Compound  Symmetry  Case  Method  Remark  Result  experimental value
Au1 Br2 Cl1 K4  P2/m  with the lattice vectors of Rb<sub>4</sub>AuBr<sub>2</sub>Cl  DFT-PBEsol  -  lowest zone-center optical phonon frequency (negative if imaginary) 34.11 1/cm; orientationally averaged electronic relative permittivity ε<sub>r</sub>,∞ 2.692; long-wavelength index of refraction (isotropic average) 1.641  -
Co4 Hf1 Nb1 Si4  Cmmm  -  DFT-r2SCAN  -  lattice constant a 5.162 Å; lattice constant b 9.618 Å; lattice constant c 5.163 Å; mass per unit volume 8.027 g/cm^3; mean nearest-neighbour distance 2.332 Å; minimum first-shell distance around Si 2.207 Å  -
Ca1 Mg5 Sb4  P-3m1  -  DFT-PBEsol  doubtful  orientationally averaged electronic relative permittivity ε<sub>r</sub>,∞ 12.33; isotropic average of the lattice thermal conductivity tensor at room temperature 1.914 W/(m·K); in-plane (⊥ c) lattice thermal conductivity at room temperature 1.804 W/(m·K); lattice thermal conductivity in the c direction at room temperature 2.134 W/(m·K); isotropic average of the lattice thermal conductivity tensor at room temperature in the absence of isotopic disorder 1.928 W/(m·K); long-wavelength index of refraction (isotropic average) 3.512  -
Al2B4AsP3Sb2  Cm  -  PET-OMat-S (machine-learned potential)  -  Voigt–Reuss–Hill shear modulus 65.66 GPa; E<sub>VRH</sub> 160.9 GPa; highest zone-center phonon frequency of the computed cell 697.6 1/cm; ΔH<sub>mix</sub> relative to AlB<sub>2</sub>P<sub>2</sub>Sb (P3m1) and AlB<sub>2</sub>As<sub>2</sub>Sb (P3m1) -25.39 meV atom⁻¹; Poisson's ratio from the Hill-averaged bulk and shear moduli 0.225; empirically predicted hardness H<sub>V</sub> 9.914 GPa  -
Ba1 O3 Sn1  C2/m  -  DFT-r2SCAN  -  mass per unit volume 6.057 g/cm^3; mean nearest-neighbour distance 2.109 Å; lattice constant a 14.21 Å; lattice constant b 3.372 Å; lattice constant c 7.313 Å; conventional unit-cell parameter β 107.9 deg  Ba1 O3 Sn1 (Pm-3m): density 7.23 g/cm³ (calculated from lattice parameter)
S2 Se1 Te1 W2  Cm  uniaxial [001] strain of +0.5%  r2SCAN+rVV10  -  computed minimum direct band gap 0.706 eV  -
As4 Os1 Si4  P1  -  DFT-PBEsol  -  B<sub>0</sub> 114 GPa  -
Ga3 N1 P1 Sb1  Cm  -  SevenNet-0 (machine-learned potential)  -  Θ<sub>D</sub> (elastic) 179.9 K  -
Al1 Te1  R-3m  -  r2SCAN+D3(BJ)  without LO-TO splitting  top zone-centre optical mode 445 1/cm  -
Ru5Ge  P2/m  -  SOGGA  -  V/N 13.5 Å3/atom  -
SrIn2O4  C2  -  DFT-r2SCAN  without LO-TO splitting  top zone-centre optical mode 618 1/cm  -
NiAs-type ScTe  P6<sub>3</sub>/mmc  biaxial ε<sub>∥</sub> = +1%, (11-20) plane  DFT (LDA)  -  lowest zone-center optical phonon frequency (negative if imaginary) 121.7 1/cm  -